Calculated properties

Q: What does r2SCAN meta-GGA give for rock salt holmium nitride?
A: The static dielectric constant is 102.0.

Task: estimate the r2SCAN meta-GGA result for hexagonal Sc2O2Se (space group P6_3/mmc, No. 194).
Answer: static dielectric constant 17.4

Task: estimate the r2SCAN meta-GGA result for Ag5BiF8 (space group I-4m2) (remark: has imaginary modes).
Answer: static dielectric constant 14.0

Q: What does r2SCAN meta-GGA give for monoclinic lanthanum yttrium sulfide (space group P2_1/m, No. 11)?
A: The static dielectric constant is 19.3.

Task: estimate the r2SCAN meta-GGA result for marcasite iron ditelluride (space group Pnnm, No. 58).
Answer: static dielectric constant 26.9

Q: What does r2SCAN+U and HSE06 give for Mg3V4(PO4)6 (space group P-1)?
A: The static dielectric constant is 8.2.

Q: What does r2SCAN meta-GGA give for orthorhombic Ca3Ga4O9 (space group Cmm2, No. 35)?
A: The static dielectric constant is 10.6.

In experiments on Si (amorphous), the static permittivity is 11.7 (hydrogenated a-Si:H).
Q: What does r2SCAN meta-GGA give for Si (space group I-43m)?
A: The static dielectric constant is 10.9.

Task: estimate the r2SCAN and r2SCAN+rVV10 result for tetragonal Ba3Hf2Se7 (space group I4/mmm, No. 139).
Answer: static dielectric constant 47.0

Task: estimate the r2SCAN meta-GGA result for monoclinic barium trimolybdate (space group P2_1/c, No. 14).
Answer: static dielectric constant 22.0

Task: estimate the r2SCAN+rVV10 and HSE06 result for rhombohedral RbCeSe2 (space group R-3m, No. 166).
Answer: static dielectric constant 10.7

Q: What does r2SCAN meta-GGA give for tetragonal NdBi2O4Cl (space group P4/mmm, No. 123)?
A: The static dielectric constant is 30.2.

Q: What does r2SCAN and HSE06 give for scottyite (BaCu2Si2O7)?
A: The static dielectric constant is 8.6.

Q: What does r2SCAN meta-GGA give for orthorhombic Zr6O11 (space group Pmm2, No. 25)?
A: The static dielectric constant is 68.4.

Q: What does r2SCAN meta-GGA give for monoclinic Cu2CdSiSeS3 (space group Cm, No. 8)?
A: The static dielectric constant is 9.9.

Q: What does r2SCAN+U and HSE06 give for Sr3LaMnCrO8 (space group Amm2)?
A: The static dielectric constant is 19.5.